Calculated properties

Crystal	Symmetry	Case	Method	Net spin on all the Al atoms [electrons]	Net spin on all the Hf atoms [electrons]	Net spin on all the La atoms [electrons]	Net spin on all the O atoms [electrons]
α-Al₂O₃	R-3c	hafnium-lanthanum pair (Hf_Al–La_Al), q = +2, S = 1/2, approximately C1 symmetry	DD-PBE0 on HSE06 geometries	-0.02	0.00	0.03	0.99